Q: What does r2SCAN meta-GGA give for the (100) face of Pt2ZnGa2 (space group P4/mbm, #127) (thickness t = 10.4 Å)?
A: The surface energy per unit area is 1.54 J/m².

Task: estimate the DFT (PBEsol) result for the (110) face of FeCoAl2 (space group Fm-3m, #225) (thickness t = 10.0 Å).
Answer: surface energy per unit area 2.54 J/m²

Task: estimate the HSE12s result for the (100) face of Al5NP3As (space group Imm2, #44) (thickness t = 7.5 Å) (remark: doubtful: it includes the strain energy of another functional's geometry).
Answer: surface energy per unit area 0.90 J/m²

Q: What does r²SCAN+rVV10 give for the (100) face of Sc3SnO (space group P4/mbm, #127) (thickness t = 12.3 Å)?
A: The surface energy per unit area is 1.48 J/m².